DFT results

La3BiO6 (R-3) by r2SCAN -> elastic constant (C11) 185 GPa, elastic constant (C12) 81.9 GPa, elastic constant (C13) 99.5 GPa, elastic constant (C33) 148 GPa, elastic constant (C44) 39.3 GPa, elastic constant (C14) 0.5 GPa
TaAu4 (I4/mmm) by r2SCAN -> elastic constant (C11) 224 GPa, elastic constant (C12) 133 GPa, elastic constant (C13) 153 GPa, elastic constant (C33) 193 GPa, elastic constant (C44) 45.5 GPa, elastic constant (C66) 27.9 GPa